Computed values

Crystal  Space group  Case  Method  Result
BN (boron nitride)  P63/mmc, no. 194  -  HSE06+D3  mean lattice thermal conductivity with one isotope of each element at 300 K by the Boltzmann equation in HSE06 256.81 W/(m K); rise in the lattice thermal conductivity in HSE06 at 300 K with one isotope of each element 26.9 %
Zn7O6S  P63, no. 173  temperature: 300  HSE06 hybrid DFT  mean lattice thermal conductivity with one isotope of each element at 300 K by the Boltzmann equation in HSE06 20.14 W/(m K); share of the heat-carrying phonons' scattering that is by four-phonon collisions at 300 K by the Boltzmann equation in HSE06 7.9 %; free path beyond which half of the heat is carried at 300 K by the Boltzmann equation in HSE06 263.9 nm
NaLiTa2O4  P-3m1, no. 164  temperature: 300  HSE06 hybrid DFT  mean lattice thermal conductivity with one isotope of each element at 300 K by the Boltzmann equation in HSE06 26.30 W/(m K); share of the heat-carrying phonons' scattering that is by four-phonon collisions at 300 K by the Boltzmann equation in HSE06 10.0 %; free path beyond which half of the heat is carried at 300 K by the Boltzmann equation in HSE06 43.2 nm
DyCu4In3O8  R-3m  temperature: 300, grain: 50  HSE06 hybrid DFT  mean lattice thermal conductivity with one isotope of each element at 300 K by the Boltzmann equation in HSE06 16.07 W/(m K); share of the heat-carrying phonons' scattering that is by four-phonon collisions at 300 K by the Boltzmann equation in HSE06 8.0 %; free path beyond which half of the heat is carried at 300 K by the Boltzmann equation in HSE06 115.8 nm; share of the lattice thermal conductivity in HSE06 at 300 K that is left in grains of 50 nm 39 %
delafossite YCuO2  R-3m, no. 166  temperature: 300  HSE06 hybrid DFT  mean lattice thermal conductivity with one isotope of each element at 300 K by the Boltzmann equation in HSE06 27.87 W/(m K); share of the heat-carrying phonons' scattering that is by four-phonon collisions at 300 K by the Boltzmann equation in HSE06 9.9 %; free path beyond which half of the heat is carried at 300 K by the Boltzmann equation in HSE06 196.6 nm
Cu3GeTa2NbO11  C2/c, no. 15  temperature: 300  HSE06 hybrid DFT  mean lattice thermal conductivity with one isotope of each element at 300 K by the Boltzmann equation in HSE06 2.27 W/(m K); share of the heat-carrying phonons' scattering that is by four-phonon collisions at 300 K by the Boltzmann equation in HSE06 23.9 %; free path beyond which half of the heat is carried at 300 K by the Boltzmann equation in HSE06 7.8 nm
Cu3HfTa3O11  C2/c, no. 15  temperature: 300  HSE06 hybrid DFT  mean lattice thermal conductivity with one isotope of each element at 300 K by the Boltzmann equation in HSE06 2.87 W/(m K); share of the heat-carrying phonons' scattering that is by four-phonon collisions at 300 K by the Boltzmann equation in HSE06 12.1 %; free path beyond which half of the heat is carried at 300 K by the Boltzmann equation in HSE06 14.2 nm